Simulation summary

[r²SCAN] MgRh4ZnGa2 (I-4m2): D_calc = 9.731 g/cm³, mean nearest-neighbour distance = 2.585 Å, unit-cell parameter a = 6.026 Å, c = 12.05 Å